DFT results

Compound  Space group  Case  Method  Theoretical band gap [eV]
Li2MnCl4  I-4  uud state  r2SCAN  4.15
Ba2SrWS6  C2/m  -  SG4  0.34